Simulation summary

* Ba₃La₄O₉ in R3: r²SCAN density 5.84 g/cm³, energy above competing phases 43 meV/atom, cohesive energy 6.27 eV/atom
* Li5Nd2Zn3Sb6 in R3m: r²SCAN density 5.33 g/cm³, energy above competing phases 36 meV/atom, states at Fermi level 0.22 per eV per atom